LDA on r2SCAN+rVV10 geometries predicts that a (100) slab in vacuum with 8 cation layers cleaved from bulk rock-salt GaN (space group Fm-3m) (2×2 surface unit cell, area 36 Å², H2O adsorbed on both sides, 2 on each) (remark: not checked against measurements) has a parent bulk energy referenced to wurtzite (P63mc) of 872.5 meV per cation.